Formula & Space group & Method & Result \\
\hline
orthorhombic Cu₃Pt & Pmmm & WC & average DOS within approximately ±0.2 eV of the Fermi level 0.357 states/eV per atom; Fermi velocity averaged over the Fermi surface 6.672 10⁵ m/s \\
YTe & P-6m2 & GGA-PBE & average DOS within approximately ±0.2 eV of the Fermi level 1.326 states/eV per atom; Fermi velocity averaged over the Fermi surface 2.760 10⁵ m/s \\
WTiC2 & P-6m2 & GGA-PBEsol & average DOS within approximately ±0.2 eV of the Fermi level 0.674 states/eV per atom; Fermi velocity averaged over the Fermi surface 2.663 10⁵ m/s; Drude plasma energy ħω_p averaged over directions 3.956 eV; in-plane Drude plasma frequency 4.283 eV; ωp ∥ c 3.203 eV; bulk resistivity × MFP, directional mean 10.67 10⁻¹⁶ Ω m² \\
nickeline (NiAs) & P6₃/mmc & GGA-PBEsol & average DOS within approximately ±0.2 eV of the Fermi level 0.553 states/eV per atom; Fermi velocity averaged over the Fermi surface 5.749 10⁵ m/s; Drude plasma energy ħω_p averaged over directions 6.558 eV; in-plane Drude plasma frequency 6.528 eV; ωp ∥ c 6.617 eV; bulk resistivity × MFP, directional mean 7.950 10⁻¹⁶ Ω m² \\